Computed values

With PBEsol on HSE06 geometries, we obtain for interstitial H (charge +1; 3.3 Å into the 4H-SiC from the interface; nearest its centre are H at 0.0 Å, C at 1.1 Å and Si at 1.8 Å) in a stack of SiO₂/4H-SiC(112̄0) structure after nitridation (remark: atoms' shifts narrowly missed their lab check; one small model of the interface) an initial-state C 1s binding-energy shift caused by the defect (one atom 3.2 Å from the defect's centre, the lower in value of 2 sorts there) of 0.52 eV, an initial-state C 1s binding-energy shift caused by the defect (one atom 3.2 Å from the defect's centre, the higher in value of 2 sorts there) of 0.59 eV and an initial-state C 1s binding-energy shift caused by the defect (one atom 3.3 Å from the defect's centre) of 0.41 eV.